DFT results

| formula | symmetry | system | theory | RPBE molecular adsorption energy of H₂ [eV] |
|---|---|---|---|---|
| hexagonal calcium rhodium antimonide Ca₂Rh₁₂Sb₇ | P-6, #174 | (10-10) face | RPBE | -0.42 |